{"formula": "double perovskite La2MgPtO6", "xc": "r2SCAN+rVV10", "energy of formation [eV/atom]": -2.81}
{"formula": "TiCrGeC", "sg": "P6_3mc", "xc": "r²SCAN", "energy of formation [eV/atom]": -0.47}
{"formula": "Rb2Ti4O9 (rubidium tetratitanate)", "sg": "C2/m", "xc": "r2SCAN+rVV10", "energy of formation [eV/atom]": -3.16}
{"formula": "UBr3Cl", "sg": "Imm2", "xc": "r2SCAN+rVV10", "computed least direct gap [eV]": 0.76}